Calculated properties

TaMnGe in P-62m was studied in r2SCAN meta-GGA, where its calculated density equals 11.40 g/cm3, its formation energy ΔEcp relative to the most competing phases equals -35 meV per atom, its cohesive energy equals 5.36 eV atom⁻¹ and its N(EF) equals 0.40 per eV per atom.